## Sc2GaN3 in P-3m1, trigonal, in the Sc2InN3 lattice
GGA-PBE results
elastic modulus C11: 283.3 GPa
elastic modulus C12: 79.21 GPa
elastic modulus C13: 27.74 GPa
elastic modulus C33: 320.7 GPa
elastic modulus C44: 36.96 GPa

## Sc4BN5 in R-3m, rhombohedral
MACE-MPA-0 (machine-learned potential) results
elastic modulus C11: 307.5 GPa
elastic modulus C12: 227.1 GPa
elastic modulus C13: 103.9 GPa
elastic modulus C33: 439.6 GPa
elastic modulus C44: 102.0 GPa